Computed values

ωB97X-D3(BJ) predicts that the reactant complex of the gas-phase abstraction Cu(iPr-amd) + Cl → Cu(CH3CH(CH3)NC(CH2)NCH(CH3)CH3) + HCl (doublet; iPr-amd: N,N'-diisopropylacetamidinate) has a C-H distance (bond that the reaction breaks) of 1.10 Å, a C-H Mayer bond order (bond that the reaction breaks) of 0.94, a Cl-H distance (bond that the reaction forms) of 6.04 Å and a Cl-H Mayer bond order (bond that the reaction forms) of 0.00.
r2SCAN on PBEsol geometries gives random substitution of tantalum by germanium in Ta (space group Im-3m, No. 229) (6.0 per 100 lattice sites) a rough share of the projected density of states at the Fermi level (on Ta) of 99 % and a rough share of the projected density of states at the Fermi level (on Ge) of 1 %.
r2SCAN + one-dimensional multiphonon theory with HSE06 coupling predicts that the Se self-interstitial in ZnSe (net spin 1 μB at charge +1 and 0 μB at charge 0) (remark: from an extrapolated curve; such values missed their lab check badly, and real capture can be far faster) has a direct multiphonon capture cross-section at 300 K (hole capture at charge 0) of 2.8e-16 cm².
ωB97M-V//r2SCAN+rVV10 predicts that the ligand transfer F* + AlCl3 → Cl* + AlFCl2, which hands Cl to a top Zr atom (originally bonded to 5 F and 3 O) on fluorinated monoclinic ZrO2(-111), with 18.0 F per nm² (1.33 nm² cell) (remark: not checked against measurements; the starting site has a lower form; the surface is metastable, as it has a lower form) has an energy of the most strongly bound state found (relative to the separated reactants) of -1.78 eV and a reaction energy (from the most strongly bound state found to the separated products) of 1.95 eV.
HSE06 predicts that a Mn-for-Ga substitution in InGaZnO4 (space group P2/m, No. 10) (Ga and Zn ordered in rows, charge -1, spin 5/2, about Cs symmetry, nucleus: O with 1 Mn at 2.08 Å and 3 In at 2.15 to 2.18 Å, 2.08 Å from the atom with the most spin) has an isotropic ¹⁷O hyperfine coupling a of -7.97 MHz, an axial ¹⁷O hyperfine coupling b (A∥ = a + 2b) of -0.79 MHz, a quadrupole coupling eQVzz/h of ¹⁷O of 1.23 MHz, a field-gradient asymmetry η of 0.25, a net spin on the atom (in its Voronoi cell) of 0.059 electrons and a net s spin on the atom (in its PAW sphere) of 0.004 electrons.
r2SCAN+rVV10 predicts that the reaction Zr(NEtMe)4 → Zr(NEtMe)3* + NEtMe* (dissociative adsorption) on bare Si(100)-p(2×2) with asymmetric dimers (1.18 nm² cell) (remark: crowded by its periodic images; its k-points omit Γ, so the gap may be too wide; the saddle covers only a later part of the step) has a calculated gap of the thin slab with its surface states (at the transition state) of 0.57 eV.
rev-vdW-DF2 predicts that Co(EtCp)2 adsorbed on Si-terminated CoSi2(111) precovered with 2.0 (EtCp) per nm² (1.49 nm² cell) (remark: the search may have missed a lower arrangement of the layer) has a net Bader charge on the adsorbate of 0.34 e, a work function change on adsorption of -1.10 eV and a highest harmonic wavenumber of the adsorbate of 3161 cm-1.
rev-vdW-DF2//r2SCAN+rVV10 predicts that fluorinated anatase TiO2(101), with 5.2 terminal F and 5.2 bridging F per nm², after adsorbing 5.2 HF per nm² (1.16 nm² cell) (remark: a rebuilt layer, which a real surface needn't reach) has a shift of the vacuum level from the unmodified surface (against the potential deep in the slab) of -0.40 eV.
HSE06 on r2SCAN geometries predicts that a Zn atom (bonded to 4 O; 2.59 Å from the defect) at interstitial H (charge +1; as a hydroxyl; nearest metals Zn at 2.4 Å, Zn at 2.5 Å, Zn at 2.6 Å, Zn at 3.2 Å and Zn at 3.2 Å) in a-GaZnO (Ga:Zn = 1:2) (remark: such values missed their lab check; a learned potential made the glass) has a quadrupole coupling C_Q of ⁶⁷Zn of 24.6 MHz.
TASK on r2SCAN geometries predicts that Zn2SnO4 (P4122) with 6.25% of the Zn sites occupied by Ti (1.5×10²¹ cm⁻³) (periodic array of neutral dopants, site beside 6 O, at the undoped r2SCAN lattice, site symmetry 2, no spin-orbit coupling) (remark: not checked against measurements; the mass is rough, as the band is strongly mixed) has a band velocity relative to the undoped band's (corrected for the array's band folding, at the Fermi surface) of 0.87.
LC-ωPBE-D3(BJ)/SMD//B3LYP-D4 gives the aqueous Si(OH)2F-OSiH3 + F⁻ reaction (Si–O cleavage, SiO2 cluster model) (1 further explicit water, etchant at 1 mol/L, associative path) (remark: this method missed its lab check; the change with temperature is unreliable; with so few waters the barrier may be far off) a log10 of the Eyring rate per bond in s⁻¹ (80 °C, 1 mol/L of etchant) of 2.7.
r2SCAN+rVV10//rev-vdW-DF2 predicts that the reaction Rh(cyclo[C(CHCH3)CHCHCHCH])(chd)* → Rh(chd)* + cyclo[C(CHCH3)CHCHCHCH]* on Rh(100) (chd: 1,3-cyclohexadiene) (remark: the same calculation in rev-vdW-DF2 missed its lab check; a bond is so stretched that an adsorbate may be little more than its pieces; an adsorbate's ring lies on the surface, and has nearly left its metal; the barrier may be far too high, as the path may not begin at the reactant's lowest pose; the path may not begin at the reactant's pose; DFT didn't follow the whole path) has an activation barrier from the adsorbed reactant of 0.56 eV.
PBE0-D3(BJ) on r2SCAN+rVV10 geometries predicts that the reaction Ge-Se + HF → Ge-F + H-Se of one molecule with one Ge-Se bond in amorphous GeSe2 (at one 2.4 Å bond picked for a low product, with the attacked Ge bonded to 4 Se, and the leaving Se to 2 Ge at an angle of 79° to the bond) (remark: not checked against measurements; a learned potential made the glass) has an energy of the molecule beside the bond before it reacts (relative to the free gas and the empty glass) of -0.30 eV.
B3LYP-D4/C-PCM predicts that the aqueous cleavage of the Si-O bond of SiF3-OSi(OH)F2 (a cluster model of SiO2) by HF2⁻ (3 further explicit waters, etchant at 1 mol/L, associative path) (remark: this method missed its lab check) has a Gibbs energy rise at 25 °C (between the two points that set ωB97M-V's barrier) of 22.6 kJ/mol.
HSE06 gives an H interstitial near the Al2O3/Al0.25Ga0.75N(0001) interface (2.1 Å into the amorphous Al2O3 from interface 2, the N face, (000-1), of Al0.25Ga0.75N against Al2O3, bonded to 1 O at charge +1, bonded to 2 Al at charge -1) (remark: one site in one model; a metastable level; its depth differs with its charge; this method missed its lab check) a transition level above valence band of Al0.25Ga0.75N (0/-1) of 1.31 eV, a transition level below conduction band of Al0.25Ga0.75N (0/-1) of 2.41 eV, a transition level above valence band of amorphous Al2O3 (0/-1) of 2.16 eV and a transition level below conduction band of amorphous Al2O3 (0/-1) of 3.27 eV.
HSE06 gives a Lu–F defect pair (Lu_Hf–F_O) in baddeleyite-type HfO2 (charge +1, spin 1/2, on the O site with 3 Hf at a mean 2.08 Å, about C1 symmetry, nucleus: O with 2 Hf at 2.13 to 2.15 Å and 1 Lu at 2.38 Å, with the most spin) a net p spin on the atom (in its PAW sphere) of 0.607 electrons.
LAK on r2SCAN geometries predicts that a Ga atom (bonded to 4 O; 3.87 Å from the defect) at interstitial H (charge +1; as a hydroxyl; nearest metals Ga at 2.3 Å, Ga at 2.5 Å, In at 2.5 Å, Ga at 2.6 Å and Ga at 3.0 Å) in a-InGaO (In:Ga = 1:5) (remark: such values missed their lab check; a learned potential made the glass) has a quadrupole coupling C_Q of ⁷¹Ga of 24.9 MHz.
r2SCAN gives a Zr–Sc defect pair (Zr_Al–Sc_Al) in AlN (in its lowest form at each charge) (remark: its two charges lie on unlike sites or axes; not checked against measurements) a transition level above valence band (+1/0) of 3.75 eV, a pressure coefficient of the transition level's height above the valence band (+1/0) of 11 meV/GPa and a pressure coefficient of the transition level's depth below the conduction band (+1/0) of 31 meV/GPa.
r2SCAN+rVV10 on rescaled r2SCAN geometries gives diffusion of interstitial F in Ti2CN (space group I41/amd, No. 141) (at rest F takes a site of N and pushes that atom out) (remark: not checked against measurements; the lowest interstitial has a host atom off its site, which may take a high barrier to reach; in the undisturbed crystal it would dissolve less, bind to vacancies much more strongly and perhaps move faster; reaching this path from the most stable site may cost more) a migration barrier for diffusion in three dimensions (without zero-point energy) of 2.10 eV and a migration barrier for diffusion in three dimensions (with zero-point energy from r2SCAN) of 2.10 eV.
r2SCAN+rVV10//rev-vdW-DF2 gives the transfer of one fluorine atom from adsorbed Al(N(CH3)2)F2 to the Al/Ru-terminated RuAl(110) surface leaving adsorbed Al(N(CH3)2)F (remark: the same calculation in rev-vdW-DF2 missed its lab check; the slab's lower magnetic state isn't used) an activation barrier from the adsorbed reactant of 0.92 eV and an energy of the transition state relative to the gas-phase reactant of -1.68 eV.
DD-RSH-CAM gives an I-for-Se substitution in ordered ZnSe0.25S0.75 (space group P-43m, No. 215) (an ordered alloy) a distance from the I atom to its nearest neighbour, Zn (charge +1) of 2.70 Å, a displacement of the I atom from the lattice site (charge +1) of 0.00 Å, a distance from the I atom to its nearest neighbour, Zn (charge -1) of 2.67 Å and a displacement of the I atom from the lattice site (charge -1) of 0.18 Å.
PBEsol ΔSCF on HSE06 geometries predicts that a Si atom (bonded to 4 O at 1.61 to 1.74 Å and 1 H at 1.62 Å; bonded to the added H; 0.5 Å into the amorphous SiO2 from the interface) at interstitial H (charge -1; 0.4 Å into the amorphous SiO2 from the interface) in a stack of amorphous SiO2 with an orthorhombic Hf0.5Zr0.5O2(100) overlayer (remark: atoms' shifts narrowly missed their lab check; one small model of the interface; the alloy is an ordered stand-in; the frozen core made Si's shifts 12% too large in test molecules) has an initial-state part of the Si 2p shift (relative to the mean line inside the amorphous SiO2 without the defect) of -0.57 eV and a final-state (screening) part of the Si 2p shift (relative to the mean line inside the amorphous SiO2 without the defect) of -0.75 eV.
r2SCAN-D4/SMD//B3LYP-D4 predicts that the aqueous oxidation of the Ge-Si bond of GeH(SiH3)F-SiH3 (a cluster model of SiGe) by HO2⁻ (3 further explicit waters, etchant at 1 mol/L, multistep oxidation) (remark: this method missed its lab check; no saddle was found, so a constrained structure stands in for it) has a Gibbs energy of the first transition state relative to the separated reactants (25 °C) of 22.2 kJ/mol.
ωB97M-V//ωB97X-D3(BJ) gives the gas-phase reaction SiCl3I + HI → SiCl2I2 + HCl a reaction enthalpy at 298 K of 20.0 kJ/mol, a Gibbs energy of reaction at 100 °C and 1 bar of 19.6 kJ/mol, a Gibbs energy of reaction at 200 °C and 1 bar of 19.7 kJ/mol, a Gibbs energy of reaction at 300 °C and 1 bar of 19.9 kJ/mol and a Gibbs energy of reaction at 400 °C and 1 bar of 20.1 kJ/mol.
r2SCAN+rVV10 predicts that the ligand transfer F* + AlCl(CH3)2 → Cl* + AlF(CH3)2, which hands Cl to a top Pb atom (originally bonded to 7 F) on beta-PbF2 (111) (1.35 nm² cell) (remark: may include a rearrangement of the surface) has a zero-point correction to the reaction energy (from the separated reactants to the separated products) of 0.02 eV.
B3LYP-D4/C-PCM gives the intermediate in the aqueous cleavage of the Si-Cl bond of Si(SiH3)3-Cl (a cluster model of silicon after a halogen's etch) by HF2⁻ (1 further explicit water, etchant at 1 mol/L, associative path; at this point: adduct) a Si-Cl distance (bond to the leaving group) of 2.718 Å, a Si-F distance (new bond) of 1.732 Å and an angle between the new bond and the bond to the leaving group of 180 degrees.
r2SCAN+rVV10 predicts that the polar Pca2₁ phase of ZrO2 with 6.25 cat.% In and compensating vacancies on 1.56% of O sites (clamped to the polar phase's (001) plane at +2% biaxial strain, in its own lowest orientation, one quasi-random Zr30In2O63 cell) (remark: not checked against measurements) has an energy relative to the polar Pca21 film of -13.0 meV per formula unit.
PBE0-D3(BJ)/SMD//B3LYP-D4 predicts that Si-Si scission by HF2⁻(aq) (Si model cluster: SiH(SiH3)2-SiH3) (2 further explicit waters, etchant at 1 mol/L, associative path) (remark: this method missed its lab check) has a Gibbs energy of the reactant complex relative to the separated reactants (25 °C) of 30.5 kJ/mol, a Gibbs energy of the first transition state relative to the separated reactants (Si-F forms, 25 °C) of 76.8 kJ/mol, a Gibbs energy of the first intermediate relative to the separated reactants (adduct, 25 °C) of 70.4 kJ/mol, a Gibbs energy of the second transition state relative to the separated reactants (Si-Si breaks, 25 °C) of 110.8 kJ/mol, a Gibbs energy of the second intermediate relative to the separated reactants (with the bond broken and a new group on the center, 25 °C) of 113.1 kJ/mol and a Gibbs energy of the third transition state relative to the separated reactants (H transfer, 25 °C) of 113.7 kJ/mol.
HSE06 ΔSCF on r2SCAN+rVV10 geometries gives an F atom (in F5W; bonded to W; F-W 1.87 Å; one of 2 alike) of reacted WF6 (split into F5W (on Ga and O) and F (on Ga)) on bare (010) β-Ga2O3 (coverage 0.73 per nm²) (remark: its lab check passed, but had no case like this; the surface is metastable, as it has a lower form; other products may be lower) a core-level F 1s binding energy (from the vacuum level of the adsorbate-free surface, calibrated to one measured line) of 691.13 eV.
ωB97X-D3(BJ) gives the reactant complex of the gas-phase abstraction Cu(P(CH3)3)Cp + NH2 → Cu(P(CH2)(CH3)2)Cp + NH3 (doublet) an entropy at 298 K and 1 bar relative to the separated reactants of -132.0 J/(mol K), a Cu-N distance (additional bond between the two reactants) of 1.94 Å, a Cu-N Mayer bond order (additional bond between the two reactants) of 0.81, a total Hirshfeld charge on the first reactant's atoms of 0.35 e and a net spin population on the first reactant's atoms of 0.81.
PBEsol predicts that Co_4 on the (101) face of α-cristobalite SiO2, single silanol number 4.9 OH/nm² (unreacted with the surface) (remark: the same calculation in r2SCAN+rVV10 missed its lab check; may include a change of the surface itself; rests on an intact structure that is metastable against reacting with the surface; the flat form isn't level) has an energy of the heaped or upright form less the flat-lying form of -0.70 eV.
HSE06 (partly with r2SCAN force constants) + T-matrix and Boltzmann transport predicts that an Y-for-B substitution in zinc-blende BAs (charge +2, Y relaxed off the site, no free-carrier scattering) (remark: the same calculation in r2SCAN missed its lab check on dopants that give free carriers; rough, as its electronic state depends on the k-points; the force constants are rough) has a lattice thermal conductivity at 300 K (1e17 defects/cm³) of 1560 W/(m K), a lattice thermal conductivity at 300 K (1e18 defects/cm³) of 1140 W/(m K), a lattice thermal conductivity at 300 K (1e19 defects/cm³) of 369 W/(m K) and a lattice thermal conductivity at 300 K (1e20 defects/cm³) of 83.2 W/(m K).